With B3LYP-D4/C-PCM with 12 explicit outer waters, we obtain for aqueous [Ti(H2PO4)(H2O)5]²⁺ (octahedral, doublet, ligand bound by 1 phosphoryl O, protonated at phosphoryl O ×2; ligand, in any protonation state: phosphate) a mean Ti–O_phosphoryl distance of 1.941 Å, an average Ti–OH₂ bond length of 2.097 Å, a no. of H-bonds donated to outer H₂O of 10 and a count of accepted hydrogen bonds from outer-sphere water of 1.